Task: estimate the HSE06 on r2SCAN geometries result for an O atom (bonded to 1 In, 1 Ga and 1 Zn; 3.56 Å from the defect) at an O vacancy (charge +2; the missing O was bonded to 1 In, 1 Ga and 1 Zn; nearest metals Ga at 1.8 Å, Zn at 1.8 Å, In at 2.2 Å, Zn at 2.8 Å and Zn at 3.3 Å) in a-InGaZnO4 (low density, 5.53 g/cc) (remark: such values missed their lab check; a learned potential made the glass).
Answer: quadrupole coupling C_Q of ¹⁷O 5.22 MHz